Relaxed structures from a DFT study of Ta on Si's site at the C core of the 30° Shockley partial in SiC (F-43m)

They can include metastable forms and reference structures, such as a clean host or a free molecule. Learned potentials proposed many of the starting structures, and made any amorphous part.

The defect in the dipole's cell (C288Si287Ta, net moment 0.9 μB), relaxed in r2SCAN:
576
Lattice="16.4965 -15.1155 0.7512 15.6266 15.1155 -0.6638 0 0 12.3218" pbc="T T T"
C 9.606 7.23 -0.275
Si 20.328 5.331 -0.166
C 20.296 7.208 -0.169
Si 22.055 7.821 -0.221
Si 11.4 7.853 -0.191
C 11.42 9.748 -0.17
C 16.851 2.195 -0.058
Si 13.273 2.827 -0.094
Si 18.613 2.825 -0.082
C 13.22 4.712 -0.146
C 18.564 4.708 -0.125
Si 14.999 5.336 -0.124
C 14.98 7.223 -0.133
Si 16.756 7.848 -0.128
C 16.759 9.735 -0.102
Si 13.213 10.37 -0.107
Si 18.528 10.361 -0.117
C 18.564 12.246 -0.067
Si 11.679 0.31 0.038
C 13.266 12.261 -0.037
Si 15.063 12.898 -0.016
C 9.982 -0.352 0.112
Si 10.039 -2.224 0.225
Si 20.635 -2.187 0.177
C 22.521 -5.333 0.316
Ta 8.238 -4.878 0.341
C 24.322 -2.759 0.332
Si 24.314 -4.681 0.386
C 8.299 -2.919 0.372
C 6.299 -5.428 0.479
Si 4.696 -2.23 0.554
Si 26.148 -2.174 0.652
C 4.732 -0.338 0.661
Si 3.044 0.32 0.747
C 31.683 -0.322 0.846
Si 29.928 0.317 0.897
C 3.237 2.21 0.916
C 26.304 -0.285 0.954
Si 5.058 2.824 0.976
Si 26.525 2.892 1.137
C 5.099 4.714 1.059
C 26.548 4.766 1.169
Si 6.905 5.321 1.188
Si 8.707 7.873 1.239
C 7.364 -0.497 1.26
C 8.784 2.144 1.316
C 24.753 2.349 1.257
C 10.522 4.702 1.326
Si 22.992 5.38 1.29
C 22.98 7.259 1.299
Si 10.567 2.811 1.383
Si 21.27 2.842 1.401
C 15.898 4.709 1.425
C 21.233 4.729 1.365
Si 12.311 5.333 1.379
Si 17.67 5.335 1.416
C 12.3 7.225 1.363
C 17.646 7.22 1.409
Si 14.086 7.85 1.405
Si 19.414 7.845 1.387
C 14.099 9.741 1.433
C 19.392 9.729 1.419
C 23.088 -0.308 1.49
Si 19.601 0.318 1.549
C 14.179 2.196 1.47
C 19.515 2.205 1.463
Si 15.95 2.823 1.471
Si 15.881 10.368 1.451
C 15.929 12.259 1.512
Si 17.713 12.895 1.502
C 12.529 -0.322 1.617
C 17.846 -0.318 1.581
Si 9.005 0.273 1.572
Si 14.286 0.311 1.581
Si 24.728 0.528 1.592
C 14.403 -12.903 1.693
Si 16.186 -12.272 1.673
C 16.234 -10.382 1.732
Si 18.02 -9.754 1.743
Si 16.23 -4.718 1.738
C 16.179 -2.834 1.687
Si 12.629 -2.203 1.709
Si 17.948 -2.203 1.683
Si 12.696 -9.738 1.78
C 12.695 -7.856 1.797
C 18.035 -7.865 1.765
Si 14.474 -7.231 1.766
Si 19.823 -7.237 1.8
C 14.455 -5.347 1.753
C 19.815 -5.347 1.78
Si 10.94 -4.719 1.83
Si 21.601 -4.711 1.828
C 10.868 -2.847 1.784
C 21.559 -2.822 1.762
Si 23.335 -2.159 1.784
C 23.416 -7.885 1.917
Si 9.145 -7.28 1.914
Si 7.34 -2.285 1.88
C 9.183 -5.392 2.025
C 25.219 -5.33 1.963
C 5.578 -2.891 2.047
Si 5.517 -4.759 2.051
Si 27.023 -4.727 2.111
Si 5.789 0.282 2.12
C 27.065 -2.833 2.187
Si 28.881 -2.216 2.263
C 2.188 -0.326 2.28
Si 0.44 0.316 2.329
C 29.03 -0.322 2.416
Si 27.297 0.323 2.504
C 5.987 2.155 2.508
C 27.38 2.225 2.646
Si 25.665 5.375 2.736
Si 7.817 2.747 2.781
Si 23.89 2.945 2.826
C 7.812 4.664 2.764
C 23.877 4.801 2.817
Si 9.605 5.321 2.839
C 9.606 7.228 2.806
C 22.164 2.226 2.941
C 13.216 4.706 2.936
Si 20.338 5.347 2.914
C 14.98 7.222 2.948
C 20.319 7.231 2.91
Si 11.399 7.854 2.89
Si 22.086 7.867 2.862
C 11.417 9.751 2.912
Si 22.223 0.332 3.04
C 11.481 2.183 2.965
C 16.855 2.198 3.022
Si 13.265 2.819 2.989
Si 18.617 2.83 2.998
C 18.571 4.716 2.954
Si 14.997 5.334 2.957
Si 16.758 7.849 2.955
C 16.761 9.739 2.984
Si 13.21 10.371 2.975
Si 18.532 10.367 2.973
C 13.257 12.263 3.047
C 18.591 12.259 3.015
C 15.194 -0.32 3.126
C 20.487 -0.309 3.116
Si 11.588 0.304 3.133
Si 16.947 0.312 3.107
Si 15.053 12.897 3.067
C 17.06 -12.905 3.203
Si 18.856 -12.273 3.215
C 13.52 -2.841 3.247
C 18.858 -2.832 3.248
Si 15.281 -2.204 3.216
C 9.79 -0.343 3.214
Si 13.531 -12.266 3.253
C 13.57 -10.377 3.303
C 18.907 -10.384 3.284
Si 20.703 -9.761 3.339
Si 15.351 -9.749 3.281
C 15.36 -7.862 3.302
Si 17.141 -7.233 3.302
C 17.127 -5.348 3.287
Si 13.574 -4.721 3.298
Si 18.907 -4.718 3.303
Si 9.951 -2.214 3.319
Si 20.631 -2.194 3.263
C 10.041 -7.875 3.42
C 20.723 -7.866 3.355
Si 11.815 -7.237 3.352
Si 22.517 -7.237 3.43
C 11.808 -5.359 3.35
C 22.524 -5.329 3.396
C 24.332 -2.749 3.409
C 6.445 -5.37 3.546
Si 8.205 -4.722 3.506
Si 24.317 -4.677 3.465
C 8.179 -2.812 3.467
Si 4.754 -2.237 3.637
Si 26.177 -2.186 3.73
C 4.943 -0.348 3.719
Si 3.141 0.306 3.811
C 31.654 -0.323 3.932
C 26.42 -0.317 4.046
Si 29.906 0.317 3.988
Si 24.774 0.526 3.956
C 3.26 2.199 3.99
Si 5.072 2.813 4.051
C 5.104 4.709 4.131
Si 26.54 2.898 4.223
C 24.783 2.342 4.343
C 26.555 4.767 4.252
Si 6.907 5.32 4.265
Si 8.707 7.873 4.319
C 8.749 2.127 4.416
C 10.515 4.692 4.408
C 21.233 4.731 4.446
Si 22.991 5.389 4.376
C 12.298 7.222 4.443
C 22.982 7.259 4.379
C 14.181 2.194 4.547
C 19.512 2.206 4.543
Si 10.552 2.796 4.47
Si 15.952 2.823 4.55
Si 21.266 2.846 4.484
C 15.901 4.71 4.504
Si 12.308 5.328 4.46
Si 17.673 5.337 4.496
C 17.652 7.222 4.489
Si 14.085 7.848 4.485
Si 19.424 7.848 4.464
C 14.098 9.74 4.512
C 19.418 9.729 4.49
Si 15.88 10.368 4.531
C 23.198 -0.272 4.595
Si 14.286 0.308 4.643
Si 19.59 0.319 4.638
C 15.93 12.259 4.587
Si 17.714 12.898 4.575
C 12.532 -0.329 4.665
C 17.839 -0.318 4.666
C 14.396 -12.903 4.775
Si 16.181 -12.27 4.754
C 16.232 -10.381 4.812
Si 18.019 -9.75 4.824
C 18.036 -7.862 4.845
Si 14.476 -7.231 4.848
C 14.459 -5.348 4.838
Si 16.232 -4.719 4.821
C 10.859 -2.86 4.836
C 16.178 -2.835 4.771
C 21.576 -2.809 4.842
Si 12.617 -2.212 4.774
Si 17.945 -2.203 4.766
Si 8.93 0.264 4.823
Si 12.7 -9.737 4.862
C 12.699 -7.857 4.881
Si 19.825 -7.234 4.881
C 19.82 -5.342 4.86
Si 10.898 -4.737 4.886
Si 21.607 -4.704 4.908
Si 23.364 -2.141 4.872
C 23.416 -7.886 4.996
Si 9.137 -7.252 4.965
C 9.128 -5.385 4.973
C 25.217 -5.329 5.043
Si 5.559 -4.766 5.116
Si 7.33 -2.288 5.116
Si 27.02 -4.727 5.196
C 5.571 -2.899 5.157
C 27.059 -2.833 5.281
C 2.199 -0.323 5.325
Si 28.874 -2.21 5.352
Si 0.447 0.316 5.386
Si 5.717 0.296 5.372
C 29.006 -0.316 5.519
Si 27.251 0.334 5.604
C 5.954 2.179 5.606
C 7.337 -0.485 5.685
C 27.381 2.227 5.732
C 7.806 4.673 5.846
Si 25.66 5.383 5.811
Si 7.797 2.762 5.871
Si 23.896 2.905 5.894
C 23.882 4.78 5.891
Si 9.603 5.323 5.92
C 9.605 7.23 5.886
Si 22.088 7.86 5.937
C 11.498 2.185 6.043
C 22.161 2.228 6.015
C 13.22 4.71 6.015
C 18.57 4.715 6.036
Si 15 5.336 6.037
Si 20.337 5.346 5.994
C 14.982 7.224 6.028
C 20.319 7.227 5.991
Si 16.76 7.849 6.034
Si 11.4 7.853 5.97
C 11.419 9.748 5.992
Si 18.538 10.363 6.043
Si 22.257 0.344 6.102
C 16.853 2.197 6.103
Si 13.271 2.824 6.067
Si 18.615 2.83 6.079
C 16.764 9.737 6.06
Si 13.211 10.37 6.054
C 18.564 12.248 6.095
C 13.265 12.262 6.125
Si 15.062 12.899 6.145
C 15.176 -0.32 6.208
C 20.504 -0.303 6.18
Si 11.669 0.3 6.2
Si 16.937 0.311 6.189
C 17.063 -12.905 6.277
Si 13.53 -12.268 6.337
Si 18.86 -12.274 6.29
C 13.506 -2.838 6.325
C 18.862 -2.83 6.326
Si 15.271 -2.204 6.296
Si 20.635 -2.187 6.338
C 9.974 -0.364 6.275
C 13.572 -10.379 6.385
C 18.908 -10.385 6.359
Si 20.705 -9.765 6.416
Si 15.352 -9.75 6.363
C 15.363 -7.864 6.382
C 20.724 -7.869 6.434
Si 11.807 -7.233 6.429
Si 17.144 -7.233 6.383
C 11.787 -5.354 6.419
C 17.132 -5.347 6.367
Si 13.56 -4.72 6.373
Si 18.91 -4.717 6.383
Si 9.992 -2.25 6.389
C 10.03 -7.857 6.489
Si 22.517 -7.24 6.509
C 22.521 -5.333 6.477
Si 8.25 -4.812 6.527
Si 24.314 -4.68 6.547
C 8.272 -2.993 6.525
C 24.322 -2.759 6.493
C 6.459 -5.39 6.621
Si 4.698 -2.23 6.715
Si 26.147 -2.174 6.813
C 4.732 -0.336 6.823
Si 3.045 0.321 6.909
C 31.682 -0.321 7.007
C 26.304 -0.285 7.115
Si 29.928 0.317 7.059
C 3.236 2.211 7.077
Si 5.058 2.824 7.138
C 5.098 4.714 7.22
Si 26.526 2.889 7.296
C 26.551 4.759 7.326
Si 6.905 5.321 7.349
C 7.366 -0.497 7.423
C 24.753 2.348 7.418
Si 22.994 5.386 7.448
Si 8.707 7.873 7.4
C 8.784 2.146 7.477
Si 10.566 2.811 7.543
C 10.523 4.702 7.486
C 21.235 4.731 7.526
Si 12.311 5.333 7.539
C 12.3 7.225 7.524
C 22.985 7.258 7.459
Si 19.426 7.849 7.541
C 14.179 2.195 7.63
C 19.516 2.206 7.624
Si 15.951 2.824 7.631
Si 21.27 2.845 7.561
C 15.901 4.711 7.585
Si 17.674 5.338 7.576
C 17.653 7.224 7.569
Si 14.086 7.85 7.564
C 14.098 9.742 7.592
C 19.424 9.732 7.564
Si 15.88 10.369 7.608
C 17.847 -0.317 7.741
C 23.088 -0.308 7.65
Si 9.003 0.272 7.73
Si 14.283 0.31 7.741
Si 19.601 0.319 7.709
C 15.929 12.26 7.672
Si 17.713 12.897 7.661
Si 16.186 -12.272 7.835
C 16.18 -2.834 7.847
Si 17.948 -2.202 7.843
C 12.526 -0.325 7.778
Si 24.727 0.528 7.753
C 14.403 -12.903 7.855
C 16.234 -10.382 7.893
Si 18.021 -9.754 7.905
Si 12.697 -9.74 7.939
C 18.036 -7.865 7.927
Si 14.476 -7.232 7.924
C 14.462 -5.349 7.907
C 19.816 -5.347 7.941
Si 16.233 -4.718 7.896
C 10.86 -2.854 7.939
C 21.559 -2.822 7.923
Si 12.618 -2.209 7.864
Si 23.335 -2.159 7.945
C 12.7 -7.86 7.954
Si 9.14 -7.252 8.049
Si 19.824 -7.237 7.961
C 9.133 -5.382 8.047
Si 10.902 -4.734 7.967
Si 21.601 -4.711 7.989
Si 7.356 -2.296 7.999
C 23.415 -7.885 8.079
C 25.219 -5.33 8.124
Si 5.567 -4.76 8.171
C 5.587 -2.89 8.203
Si 27.022 -4.726 8.272
C 27.064 -2.833 8.348
Si 5.795 0.279 8.278
Si 28.88 -2.216 8.424
C 2.187 -0.325 8.441
Si 0.44 0.316 8.49
C 29.03 -0.322 8.577
Si 27.297 0.323 8.665
C 5.987 2.154 8.669
C 27.38 2.225 8.807
Si 7.816 2.747 8.94
C 7.812 4.665 8.925
Si 25.668 5.372 8.886
Si 23.89 2.946 8.986
C 23.878 4.802 8.977
Si 9.605 5.322 8.999
C 9.606 7.229 8.967
Si 22.09 7.867 9.011
C 11.482 2.184 9.125
C 22.164 2.226 9.101
Si 13.265 2.819 9.149
C 13.216 4.707 9.096
C 18.572 4.717 9.115
Si 14.997 5.334 9.117
Si 20.339 5.348 9.073
C 14.981 7.223 9.107
C 20.321 7.232 9.071
Si 16.759 7.85 9.112
Si 11.399 7.855 9.05
C 16.763 9.739 9.135
C 11.417 9.751 9.073
Si 13.21 10.371 9.135
Si 18.535 10.368 9.113
Si 22.223 0.332 9.2
C 16.856 2.199 9.182
Si 18.617 2.83 9.158
C 13.257 12.264 9.208
C 18.594 12.258 9.172
Si 15.053 12.898 9.227
C 15.195 -0.319 9.286
C 20.487 -0.309 9.277
Si 11.59 0.305 9.292
Si 16.947 0.312 9.268
C 17.06 -12.904 9.364
Si 13.531 -12.266 9.414
Si 18.856 -12.273 9.376
C 18.907 -10.384 9.446
Si 15.351 -9.749 9.443
C 17.127 -5.347 9.448
Si 13.579 -4.72 9.444
C 13.521 -2.84 9.402
C 18.858 -2.832 9.408
Si 15.282 -2.203 9.374
Si 20.631 -2.194 9.423
C 9.793 -0.343 9.375
C 13.57 -10.376 9.465
Si 20.703 -9.761 9.5
C 15.36 -7.862 9.463
C 20.723 -7.865 9.516
Si 11.819 -7.238 9.503
Si 17.142 -7.233 9.463
C 11.819 -5.36 9.48
Si 18.907 -4.718 9.464
Si 9.954 -2.214 9.468
C 10.047 -7.882 9.554
Si 22.517 -7.237 9.591
C 22.523 -5.329 9.557
Si 8.221 -4.73 9.56
Si 24.317 -4.677 9.626
C 8.184 -2.817 9.609
C 24.332 -2.749 9.57
C 6.456 -5.37 9.702
Si 4.758 -2.238 9.784
Si 26.177 -2.185 9.891
C 4.945 -0.349 9.879
Si 3.142 0.306 9.971
C 31.654 -0.323 10.093
Si 29.906 0.318 10.15
Si 24.774 0.527 10.117
C 26.42 -0.317 10.208
C 3.261 2.198 10.151
Si 5.073 2.813 10.21
C 5.105 4.709 10.293
Si 26.539 2.899 10.383
C 26.554 4.771 10.412
Si 6.907 5.32 10.426
C 24.782 2.343 10.504
Si 22.992 5.386 10.535
C 22.983 7.266 10.54
Si 8.707 7.874 10.48
C 8.75 2.127 10.577
Si 10.554 2.797 10.63
Si 21.266 2.844 10.644
C 10.515 4.693 10.569
C 21.232 4.731 10.607
Si 12.308 5.329 10.62
C 12.298 7.222 10.603
C 17.647 7.22 10.648
Si 14.085 7.848 10.644
Si 19.415 7.843 10.619
C 19.395 9.725 10.638
C 14.182 2.196 10.708
C 19.512 2.206 10.704
Si 15.952 2.824 10.71
C 15.899 4.71 10.665
Si 17.671 5.334 10.655
C 14.099 9.74 10.671
Si 15.882 10.368 10.687
C 15.931 12.258 10.746
Si 17.716 12.896 10.732
C 12.537 -0.325 10.825
C 17.839 -0.317 10.826
C 23.198 -0.272 10.756
Si 14.29 0.311 10.803
Si 19.59 0.319 10.799
C 14.396 -12.902 10.936
Si 16.181 -12.27 10.915
C 16.178 -2.834 10.93
Si 12.629 -2.206 10.929
Si 17.946 -2.202 10.926
C 16.231 -10.381 10.974
Si 18.019 -9.75 10.985
Si 12.699 -9.735 11.022
C 12.697 -7.853 11.04
C 18.035 -7.861 11.007
Si 14.475 -7.229 11.008
Si 19.825 -7.234 11.042
C 9.215 -5.417 10.976
C 14.456 -5.346 10.995
C 19.819 -5.341 11.022
Si 10.95 -4.73 11.011
Si 16.231 -4.718 10.981
C 10.871 -2.854 10.99
C 21.576 -2.809 11.003
Si 23.364 -2.141 11.033
Si 8.935 0.268 10.979
Si 9.156 -7.285 11.091
Si 21.607 -4.704 11.069
C 23.416 -7.886 11.157
C 25.218 -5.329 11.204
Si 5.521 -4.765 11.243
Si 7.324 -2.28 11.238
C 5.572 -2.902 11.316
Si 27.021 -4.727 11.357
C 27.059 -2.833 11.442
Si 28.874 -2.21 11.513
C 2.2 -0.324 11.485
Si 0.448 0.316 11.546
Si 5.715 0.296 11.531
C 29.006 -0.315 11.681
C 7.337 -0.487 11.847
Si 27.25 0.336 11.766
C 5.955 2.178 11.767
C 27.38 2.23 11.894
Si 7.798 2.763 12.032
C 7.806 4.673 12.007
Si 25.659 5.382 11.973
Si 23.896 2.904 12.055
C 23.881 4.781 12.053
Si 9.603 5.323 12.081
C 11.5 2.189 12.204
C 22.161 2.228 12.176
C 20.504 -0.303 12.341
Si 22.257 0.343 12.263
C 17.063 -12.905 12.438
C 15.177 -0.32 12.369
Si 16.937 0.31 12.35
Si 13.53 -12.266 12.498
Si 18.86 -12.274 12.45
C 13.57 -10.376 12.547
C 18.908 -10.385 12.52
Si 15.351 -9.749 12.524
C 15.36 -7.862 12.544
Si 17.142 -7.233 12.544
C 17.129 -5.347 12.529
Si 13.566 -4.716 12.534
Si 18.909 -4.717 12.544
C 13.509 -2.834 12.487
C 18.861 -2.83 12.487
Si 15.275 -2.203 12.457
Si 20.705 -9.765 12.577
C 20.724 -7.869 12.595
Si 11.81 -7.23 12.591
C 11.786 -5.348 12.58
C 10.026 -7.847 12.651
Si 22.517 -7.24 12.67
